Simulation summary

| crystal | symmetry | functional | result |
|---|---|---|---|
| SrPt2S4 | P2_1/m, No. 11 | HSE06 hybrid DFT | calculated band gap 2.02 eV |
| ThRh2Cd | P4/mmm | r2SCAN meta-GGA | resistivity times mean free path along worst axis 34.8 ×10⁻¹⁶ Ω m² |
| Tl3SiTe3 | P-1, No. 2 | r2SCAN+rVV10 | electrons per atom (filled shells, Te 5p) 4.3; band centre from the valence band top (filled shells, Te 5p) -2.12 eV |
| olivine-type Er2ZnS4 | - | r2SCAN meta-GGA | elastic constant (C44) 33.5 GPa; elastic constant (C55) 33.0 GPa; elastic constant (C66) 30.7 GPa |
| BaPd2Zn5 | Immm | r2SCAN meta-GGA | interband ε2 (0.5 eV) 115; interband ε2 (0.75 eV) 64; interband ε2 (1 eV) 43; interband ε2 (1.25 eV) 35; interband ε2 (1.5 eV) 31; interband ε2 (2 eV) 11 |
| BaSrZnP2 | Cmc21 | r2SCAN+SOC | r2SCAN gap with the coupling 0.92 eV |
| alpha-Mg4B2S6O25 | - | r2SCAN meta-GGA | electron effective mass 0.55 m_e |
| CaAu3Sn2 | C2/m, No. 12 | r2SCAN meta-GGA | interband ε2 (3 eV) 14; interband ε2 (5 eV) 5.0 |
| BaNb2O4 | Pbcm | r2SCAN meta-GGA | elastic constant (C44) 17.9 GPa; elastic constant (C55) 110 GPa; elastic constant (C66) 46.0 GPa |
| RbNaMnCl4 | P2_1/m, No. 11 | r2SCAN+U+rVV10 | calculated least direct gap 4.52 eV |
| LaPd8 | I4/mmm | r2SCAN meta-GGA | shear modulus 35.0 GPa; Young's modulus 97.2 GPa; Poisson ratio 0.39; density 11.1 g/cm³; hydrostatic bulk modulus 145 GPa; universal anisotropy index 1.8 |
| Bi2MoO6 | Cmce, No. 64 | r2SCAN shifted to the HSE06 gap | refractive index at 589 nm (along a) 3.24; refractive index at 589 nm (along b) 2.88; refractive index at 589 nm (along c) 2.94 |
| Li7In2 | P-3m1, No. 164 | r2SCAN meta-GGA | unscreened plasma energy of free electrons 5.58 eV; least unscreened plasma energy over polarisations 5.04 eV; lowest plasmon 10.39 eV; plasmonic quality −ε1/ε2 at 633 nm 2.5; sunlight absorbed by an opaque piece 27 %; daylight through a 10 nm film 65 % |
| C8H8FNO2 | P2_1/c, No. 14 | r2SCAN+rVV10 | field gradient Vzz (N) 3.01 ×10²¹ V/m²; field gradient's asymmetry (N) 0.16; quadrupole coupling size (N) 1.49 MHz; highest NQR line (N) 1.17 MHz; field gradient Vzz (F) 27.4 ×10²¹ V/m²; field gradient's asymmetry (F) 0.17 |
| SrPtAl3 | I4mm, No. 107 | r2SCAN meta-GGA | calculated band gap 0.00 eV |
| TiSnO4 | Cm | GW (G0W0 from r2SCAN) | calculated least direct gap 3.98 eV; quasiparticle weight at valence top 0.74; quasiparticle weight at conduction bottom 0.75; calculated band gap with spin-orbit coupling 3.98 eV; calculated least direct gap with spin-orbit coupling 3.98 eV |
| YHf3Ru4 | R-3m | r2SCAN meta-GGA | field gradient Vzz (Y) 0.25 ×10²¹ V/m²; field gradient's asymmetry (Y) 0.00 |
| RbBe2(BO3)F2 | R-3c | r2SCAN meta-GGA | energy above hull 0.0 meV/atom; cohesive energy 5.80 eV/atom; density 2.95 g/cm³ |
| Rb3Pb2NpS6 | C2/m, No. 12 | r2SCAN+rVV10 | hole mass (along b) 1.2 m_e; hole mass (at 6° from a) 2.9 m_e; hole mass (at 6° from the normal to the ab plane) 22 m_e |
| ilmenite-type TlSbO3 | R-3 | HSE06 hybrid DFT | calculated least direct gap 3.51 eV; calculated band gap with spin-orbit coupling 3.19 eV; calculated least direct gap with spin-orbit coupling 3.40 eV |
| BaPtBi | P-6m2, No. 187 | r2SCAN+rVV10 | resistivity times mean free path along worst axis 412 ×10⁻¹⁶ Ω m²; spin polarisation of current -3 % |
| C9H27Si3Sn | R32, No. 155 | r2SCAN+rVV10 | field gradient Vzz (Sn) 9.08 ×10²¹ V/m²; field gradient's asymmetry (Sn) 0.00; field gradient Vzz (Si) 1.88 ×10²¹ V/m²; field gradient's asymmetry (Si) 0.14 |
| Zr6Al2P | P-62m, No. 189 | r2SCAN meta-GGA | nearest neighbours (Zr–P) 2.67 Å; nearest neighbours (Zr–Al) 2.87 Å |
| PmCuOS | P4/nmm, No. 129 | r2SCAN meta-GGA | hole mass (in the ab plane) 0.94 m_e; hole mass (along c) 4.8 m_e |